crystal & case & theory & remark & lowest segregation energy, referenced to a substitutional site in bulk Mo (negative values favour segregation) [eV] \\
\hline
Ti at the Σ3 (111)[1-10] symmetric tilt grain boundary in bcc Mo & one solute atom per 0.69 nm² & r2SCAN meta-GGA & this method missed its lab check & 0.12 \\